C3H3FN2O3 in P21/m by r2SCAN+D3(BJ) → formation energy from the elements -0.3 eV/atom
PbB2Te4 in I422, no. 97 by HSE06 → formation energy from the elements 0.1 eV/atom
GaCuSTe in R3m, no. 160 by LDA (remark: doubtful: it includes the strain energy of another functional's geometry) → formation energy from the elements -0.3 eV/atom
In6AlGaAs8 in Amm2 by WC (remark: doubtful: it includes the strain energy of another functional's geometry) → formation energy from the elements -0.2 eV/atom
MnNiS2O8 in P-3m1 by HSE06 → formation energy from the elements -1.5 eV/atom
AlInN2 in P3m1, no. 156 by WC (remark: doubtful: it includes the strain energy of another functional's geometry) → formation energy from the elements -0.6 eV/atom
Sn3Sc2 in Immm, no. 71 by optPBE-vdW (remark: doubtful: it includes the strain energy of another functional's geometry) → formation energy from the elements -0.4 eV/atom
Zn5S2SeTe2 in Cm, no. 8 by HSE06 → formation energy from the elements -0.8 eV/atom